Computed values

ωB97X-D3(BJ) predicts that an intermediate of the gas-phase ligand exchange Ru(dmpd)2 + Al(CH3)3 → Ru(dmpd)(CH3) + Al(dmpd)(CH3)2 (singlet, with both the old and the new bonds; dmpd: 2,4-dimethylpentadienyl) has a scissile Ru–C bond distance of 2.14 Å, a MBO(Ru–C) for the bond broken during the reaction of 2.68, a scissile Al–C bond distance of 2.13 Å, a MBO(Al–C) for the bond broken during the reaction of 0.55, a Ru–C distance (bond formed in the reaction) of 2.25 Å and a MBO(Ru–C) for the bond formed during the reaction of 0.59.
ωB97X-D3(BJ) predicts that the gas-phase protolysis Ru(C2H5)Cp(CO)2 + CH3OH → Ru(CH3O)Cp(CO)2 + C2H6 has a reacting Ru-C bond length in reactant 1 of 2.13 Å, a Mayer bond index for the Ru-C bond that reacts in the first reactant of 0.91, a Hirshfeld atomic charge on ruthenium in reactant 1 of 0.33 e, an internuclear distance of the reacting H–O bond in the second reactant of 0.96 Å and a H–O Mayer bond order in the second reactant (reacting bond) of 0.98.
ωB97X-D3(BJ) predicts that the transition state of the gas-phase protolysis Ru(EtCp)2 + HI → Ru(EtCp)I + EtCpH (singlet path; EtCpH: 1-ethylcyclopentadiene) has a bond-breaking Ru···C distance of 2.16 Å, a Mayer bond order of the scissile ruthenium–carbon bond of 2.04, a bond-breaking H···I distance of 2.53 Å, a Mayer bond order of the scissile hydrogen–iodine bond of 0.13, a distance between the Ru and I atoms of the bond being made of 3.70 Å and a forming-bond Ru-I Mayer BO of 0.19.
ωB97X-D3(BJ) predicts that an intermediate of the gas-phase reaction Ru(C2H5)Cp(CO)2 + cyclo[CH2SiH2CH2SiH2] → Ru(CH2SiH2CH2SiH2CH2CH3)Cp(CO)2 (singlet, whose only reacting bonds are the old Ru-C and the new Ru-C; second reactant: a molecular model of a carbosilane ring of two Si; surface modeled: a low-k organosilicate) has a scissile Ru–C bond distance of 2.13 Å, a MBO(Ru–C) for the bond broken during the reaction of 0.71, a scissile Si–C bond distance of 3.23 Å, a MBO(Si–C) for the bond broken during the reaction of 0.00, a Ru–C distance (bond formed in the reaction) of 2.16 Å and a MBO(Ru–C) for the bond formed during the reaction of 0.87.
ωB97X-D3(BJ) predicts that the gas-phase silylation Ru(EtCp)(dmpd) + SiH4 → Ru(SiH3)(dmpd) + EtCpH (EtCpH: 1-ethylcyclopentadiene, dmpd: 2,4-dimethylpentadienyl) has a reacting Ru-C bond length in reactant 1 of 2.18 Å, a Mayer bond index for the Ru-C bond that reacts in the first reactant of 2.23, a Hirshfeld atomic charge on ruthenium in reactant 1 of 0.34 e, an internuclear distance of the reacting H–Si bond in the second reactant of 1.48 Å and a H–Si Mayer bond order in the second reactant (reacting bond) of 0.96.
ωB97X-D3(BJ) gives the transition state of the gas-phase silylation Ru(C2H5)Cp(CO)2 + SiH4 → Ru(SiH3)Cp(CO)2 + C2H6 (singlet-state reaction) a bond-breaking Ru···C distance of 2.18 Å, a Mayer bond order of the scissile ruthenium–carbon bond of 0.79, a bond-breaking H···Si distance of 1.90 Å, a Mayer bond order of the scissile hydrogen–silicon bond of 0.27, a distance between the Ru and Si atoms of the bond being made of 2.39 Å and a forming-bond Ru-Si Mayer BO of 0.82.
ωB97X-V predicts that the transition state of the gas-phase protolysis Ru(C2H5)Cp(CO)2 + HCl → Ru(C2H5)Cl(CO)2 + CpH (singlet-state reaction) has a bond-breaking Ru···C distance of 2.32 Å, a Mayer bond order of the scissile ruthenium–carbon bond of 1.04, a bond-breaking H···Cl distance of 1.33 Å, a Mayer bond order of the scissile hydrogen–chlorine bond of 0.82, a distance between the Ru and Cl atoms of the bond being made of 2.83 Å and a forming-bond Ru-Cl Mayer BO of 0.26.
ωB97X-D3(BJ) predicts that the gas-phase silylation Ru(dmpd)2 + SiH4 → Ru(SiH3)(dmpd) + Hdmpd (Hdmpd: 2,4-dimethyl-1,3-pentadiene, dmpd: 2,4-dimethylpentadienyl) has a reacting Ru-C bond length in reactant 1 of 2.15 Å, a Mayer bond index for the Ru-C bond that reacts in the first reactant of 2.79, a Hirshfeld atomic charge on ruthenium in reactant 1 of 0.38 e, an internuclear distance of the reacting H–Si bond in the second reactant of 1.48 Å and a H–Si Mayer bond order in the second reactant (reacting bond) of 0.96.
ωB97X-D3(BJ) predicts that gaseous RuMeCl3 (name: trichloro(methyl)ruthenium) (remark: a ground state's spin is unsure) has a distance between Ru and C of 1.978 Å, a Ru–Cl distance (center to ligand) of 2.173 Å, an angle subtended at Ru by C and Cl of 105 degrees and a θ(Cl–Ru–Cl) of 113 degrees.
ωB97X-D3(BJ) predicts that the transition state of the gas-phase reaction Ru(EtCp)2 + Si(OH)(NH2)3 → Ru(OSi(NH2)3)(EtCp) + EtCpH (singlet path; second reactant: a molecular model of a silanol on nitride; surface modeled: silicon nitride; EtCpH: 1-ethylcyclopentadiene) (remark: another of the model's groups binds in the highest saddle, which may lie too low) has a bond-breaking Ru···C distance of 2.40 Å, a Mayer bond order of the scissile ruthenium–carbon bond of 0.87, a bond-breaking H···O distance of 1.21 Å, a Mayer bond order of the scissile hydrogen–oxygen bond of 0.41, a distance between the Ru and O atoms of the bond being made of 2.19 Å and a forming-bond Ru-O Mayer BO of 0.34.
ωB97X-D3(BJ) gives gaseous Ru(CNMe)⁻ (doublet, anion of: (methyl isocyanide)ruthenium) a Ru–C distance (center to ligand) of 1.737 Å.
ωB97X-D3(BJ) gives the gas-phase reaction Ru(EtCp)2 + Si(NH2)4 → Ru(NHSi(NH2)3)(EtCp) + EtCpH (second reactant: a molecular model of an amino group; surface modeled: silicon nitride; EtCpH: 1-ethylcyclopentadiene) a reacting Ru-C bond length in reactant 1 of 2.16 Å, a Mayer bond index for the Ru-C bond that reacts in the first reactant of 2.42, a Hirshfeld atomic charge on ruthenium in reactant 1 of 0.30 e, an internuclear distance of the reacting H–N bond in the second reactant of 1.01 Å and a H–N Mayer bond order in the second reactant (reacting bond) of 0.95.